Simulation summary

amorphous InGaZnO_x (In/Ga/Zn molar ratio 5/1/3), Zn atom (neighbours O at 1.96, 1.96 and 1.98 Å; H at 1.62 Å; nearest metal Zn at 2.69 Å; 1.62 Å from the defect) at an O vacancy holding one H (charge +1; as H on metal; the missing O was bonded to 3 In and 1 Zn; nearest metals Zn at 1.9 Å, In at 2.1 Å, In at 2.2 Å, In at 2.8 Å and Zn at 3.0 Å) by r2SCAN meta-GGA (remark: not checked against measurements; a learned potential made the glass; without the cell's charged background, about 0.2 eV higher per unit of positive charge; with the core hole its sign may differ) => initial-state Zn 1s binding-energy shift (relative to its element's mean in the defect-free film) 0.69 eV, initial-state Zn 1s binding-energy shift (relative to the same atom without the defect) 0.81 eV